{"formula": "YHfF7", "sg": "P21/m", "xc": "DFT (r2SCAN)", "ΔEf [eV/atom]": -4.2}
{"formula": "orthorhombic LaSbTe", "sg": "Pnma", "xc": "r2SCAN+rVV10", "ΔEf [eV/atom]": -1.5}
{"formula": "monoclinic nitrosyl iodide", "sg": "C2/m", "case": "start: r²SCAN", "xc": "GW (G0W0 from r2SCAN)", "calculated VBM–CBM gap [eV]": 1.9}
{"formula": "Lu3Au3Sb4", "sg": "I-43d", "xc": "G0W0 from r2SCAN (with r2SCAN's spin-orbit coupling added)", "calculated direct bandgap Eg,dir (G0W0 with SOC) [eV]": 1.06, "lowest direct bandgap relative to the fundamental bandgap (one-shot GW with spin-orbit interaction) [eV]": 0.12}
{"formula": "Lu2SbSe3I3", "sg": "Cm", "xc": "rev-vdW-DF2", "crystallographic density Dx [g/cm3]": 5.92, "energy relative to competing phases [meV/atom]": 48}
{"formula": "hexagonal TiMoN2", "sg": "P6_3/mmc", "case": "nonmagnetic calculation", "xc": "DFT (r2SCAN)", "modulus of elasticity in shear [GPa]": 198, "E-modulus [GPa]": 494}
{"formula": "orthorhombic Pd2CuSi", "sg": "Cmcm", "xc": "DFT (r2SCAN)", "total magnetic moment per atom [μB per atom]": 0.0}
{"formula": "orthorhombic Ba2AuAs", "sg": "Pmn2_1", "xc": "DFT (r2SCAN)", "average volume per atom [Å³ per atom]": 33}
{"formula": "hexagonal SrAgAs", "sg": "P6_3/mmc", "xc": "DFT (PBE)", "crystallographic density Dx [g/cm3]": 5.87, "energy relative to competing phases [meV/atom]": -75, "cohesive energy of the solid [eV/atom]": 3.17, "D(EF) [per eV per atom]": 0.005}
{"formula": "monoclinic PBr2Cl11", "sg": "C2", "xc": "r2SCAN+D3", "crystallographic density Dx [g/cm3]": 2.22}
{"formula": "thortveitite-type cobalt(II) pyrophosphate", "xc": "PBEsol+U+V (U and V by linear response)", "maximum local magnetic moment (PBEsol+U+V) [μB]": 2.63}
{"formula": "Co6Pt", "sg": "R-3", "xc": "DFT (r2SCAN)", "average volume per atom [Å³ per atom]": 12}
{"formula": "cubic TaNb3", "sg": "Fm-3m", "xc": "DFT (PBE)", "total magnetic moment per atom [μB per atom]": 0.0}
{"formula": "hexagonal CsRb2P", "sg": "P6_3/mmc", "xc": "r2SCAN+rVV10", "average volume per atom [Å³ per atom]": 42}
{"formula": "hexagonal YbZnPb", "sg": "P6_3mc", "xc": "DFT (r2SCAN)", "crystallographic density Dx [g/cm3]": 10.25, "energy relative to competing phases [meV/atom]": -6, "cohesive energy of the solid [eV/atom]": 2.58, "D(EF) [per eV per atom]": 0.25}
{"formula": "rhombohedral rubidium bromate", "sg": "R3m", "xc": "G0W0 from r2SCAN, before the exciton", "calculated Eg (G0W0, no excitonic correction) [eV]": 6.77}